Simulation summary

Q: What does DFT-r2SCAN give for Ag3Sc3HfSe8 (R-3m)?
A: The Pugh's ductility index (B/G) is 3.50, the vl is 3.65 km s⁻¹, the transverse sound velocity is 1.66 km s⁻¹, the mean acoustic wave velocity is 1.87 km s⁻¹, the ΘD is 195 K and the κ_min is 0.48 W/(m K).

Task: estimate the DFT-r2SCAN result for thortveitite-type Mg2As2O7 (C2/m).
Answer: Pugh's ductility index (B/G) 2.06, vl 6.95 km s⁻¹, transverse sound velocity 3.77 km s⁻¹, mean acoustic wave velocity 4.21 km s⁻¹, ΘD 550 K and κ_min 1.6 W/(m K)

Q: What does DFT-r2SCAN give for Cs2PbF6 (P-3m1)?
A: The Pugh's ductility index (B/G) is 2.04, the vl is 2.71 km s⁻¹, the transverse sound velocity is 1.48 km s⁻¹, the mean acoustic wave velocity is 1.65 km s⁻¹, the ΘD is 181 K and the κ_min is 0.43 W/(m K).

Task: estimate the DFT-r2SCAN result for TaFeB (P-62m) (remark: metallic, and in good metals electrons carry most of the heat).
Answer: Pugh's ductility index (B/G) 1.41, vl 6.41 km s⁻¹, transverse sound velocity 3.87 km s⁻¹, mean acoustic wave velocity 4.28 km s⁻¹, ΘD 573 K and κ_min 1.6 W/(m K)